DFT results

Compound; Case; Theory; Remark; Change in vacuum level on adsorption (after minus before) [eV]
Ge(100)-(2×1):H,OH with one of each on every dimer and all OH along the same edge of the row; reacted XeF2 (split into Xe (with no bond to the surface) and 2 × F (on Ge)), adsorption density 0.78 nm⁻²; r²SCAN on r²SCAN+rVV10 geometries; other products may be lower; 0.26
bare (110) face of GaAs; reacted GaEt3 (split into C4H10Ga (on As) and C2H5 (on Ga)), adsorption density 0.74 nm⁻²; r²SCAN on r²SCAN+rVV10 geometries; other products may be lower; -0.47
pristine (010) facet of β-phase Ga2O3; reacted AlMe2Cl (split into CH3AlCl (on Ga and O) and CH3 (on Ga)), adsorption density 0.73 nm⁻²; r²SCAN on r²SCAN+rVV10 geometries; "the surface is metastable, as it has a lower form; other products may be lower"; -0.21
OH-terminated α-Al2O3(1-102) with terminal and bridging OH densities of 4.1 and 4.1 nm⁻², respectively; reacted HF (split into F (on Al) and H (on O)), adsorption density 0.82 nm⁻²; r²SCAN on r²SCAN+rVV10 geometries; other products may be lower; 0.03
bare (110) face of In0.5Ga0.5As; reacted H2O2 (split into OH (on As) and OH (on Ga)), adsorption density 0.69 nm⁻²; r²SCAN on r²SCAN+rVV10 geometries; "the alloy is an ordered stand-in; other products may be lower"; 0.02
Si0.5Ge0.5(100)(2×1) surface with one hydrogen atom bonded to each end of every dimer; reacted ZnMe2 (split into CH3Zn (on Ge) and CH3 (on Si)), adsorption density 0.82 nm⁻²; r²SCAN on r²SCAN+rVV10 geometries; "one random arrangement of the alloy; other products may be lower"; -0.30
amorphous Ta2O5 with 4.7 OH per nm²; adsorbed product of the step O-Zr(C5H5)(NMe2)2* + H2O → O-Zr(C5H5)(NMe2)(OH)* + HNMe2 (earlier: ZrCp(NMe2)3 binds at O-H and loses NMe2 as HNMe2), coverage 0.79 per nm²; r²SCAN on r²SCAN+rVV10 geometries; "one small patch, and a learned potential made the glass; the surface is metastable, as it has a lower form; the product may have lower forms"; -0.44
α-cristobalite SiO2(101) surface with 4.9 single silanol groups per nm²; intact adsorbed SiH3(NMe2), adsorption density 0.61 nm⁻²; r²SCAN on r²SCAN+rVV10 geometries; -; -0.42
pristine hexagonal La2O3(0001); intact adsorbed hexafluoroacetylacetone (enol), adsorption density 0.83 nm⁻²; r²SCAN on r²SCAN+rVV10 geometries; -; 0.69
hydroxylated MgO(111), with 13.1 bridging OH per nm²; reacted SiH2Cl2 (split into SiH2 (on O) and 2 × Cl (with no bond to the surface)), coverage 1.09 per nm²; r²SCAN on r²SCAN+rVV10 geometries; other products may be lower; 3.69
bare (-111) surface of monoclinic HfO2; intact adsorbed AsH3, adsorption density 0.76 nm⁻²; r²SCAN on r²SCAN+rVV10 geometries; -; -0.40
bare (10-10) face of GaN; intact adsorbed MeOH, adsorption density 1.01 nm⁻²; r²SCAN on r²SCAN+rVV10 geometries; at best metastable, as a reacted form is lower; -0.90
surface-hydroxylated m-ZrO2(-111) (4.5 OH_br/nm²); intact adsorbed Si(nPr)Cl3, adsorption density 0.75 nm⁻²; r²SCAN on r²SCAN+rVV10 geometries; "partly dissociated, with a bond stretched by over 18%; at best metastable, as a reacted form is lower; a bond of the surface opens"; 0.41
Si(100)-(2×1):F with F–Si–Si–F dimers; intact adsorbed AlMe2(OiPr), adsorption density 0.85 nm⁻²; r²SCAN on r²SCAN+rVV10 geometries; at best metastable, as a reacted form is lower; -1.29
hydroxylated bixbyite Y2O3(111), with 3.1 bridging OH per nm²; reacted hexafluoroacetylacetone (enol) (split into C5HF6O2 (on Y) and H (on O)), coverage 0.52 per nm²; r²SCAN on r²SCAN+rVV10 geometries; other products may be lower; 0.39
NH2/NH-terminated β-Si3N4(0001) with 6.0 NH2 nm⁻² and 6.0 NH nm⁻²; intact adsorbed Ta(NtBu)(NEt2)3, adsorption density 0.67 nm⁻²; r²SCAN on r²SCAN+rVV10 geometries; -; -0.05
amorphous InGaZnO4 with 6.9 OH per nm²; adsorbed product of the step O-H* + O-Zr(C5H5)(NMe2)2* → (O)2Zr(C5H5)(NMe2)* + HNMe2 (earlier: ZrCp(NMe2)3 binds at O-H and loses NMe2 as HNMe2), coverage 0.86 per nm²; r²SCAN on r²SCAN+rVV10 geometries; "one small patch, and a learned potential made the glass; the surface is metastable, as it has a lower form; the product may have lower forms"; -0.58